Calculated properties

Ge(111) with one H on each top Ge atom, etch step Br2(g) → Br (on a further Ge and a further Ge) + Br (on a further H), with the surface's Ge-Ge and Ge-H parted, which frees HBr (the first reaction of Br2 near the Ge-Ge back bond of (*Ge)GeBr3; once the site has reacted with 2 HBr), 1.25 nm² surface cell | transition-state theory on rev-vdW-DF2//r2SCAN+rVV10 (remark: r2SCAN+rVV10 missed its lab check on barriers; a lower path may exist; another bond may react more easily; the saddle may be that of another motion) | log10(rate/s⁻¹) per free site, from the gas at 1 Torr and 25 °C -7.6 | log10(rate/s⁻¹) per free site, from the gas at 1 Torr and 250 °C -3.7 | log10(rate/s⁻¹) per free site, from the gas at 1 Torr and 600 °C -1.5 | log10 of the kinetic constant in s⁻¹ for the adsorbed molecule passing over the barrier at 25 °C -4.6 | log10 of the kinetic constant in s⁻¹ for the adsorbed molecule passing over the barrier at 250 °C 2.4 | log10 of the kinetic constant in s⁻¹ for the adsorbed molecule passing over the barrier at 600 °C 6.1
Zr at the Σ3 (112)[1-10] symmetric tilt grain boundary in fcc Rh, substituting on the most compressed Rh site, one solute atom per 0.71 nm² | DFT (r2SCAN) (remark: this method missed its lab check) | E_seg vs. substitutional solute in bulk Rh (E_seg < 0: segregation favored) 0.15 eV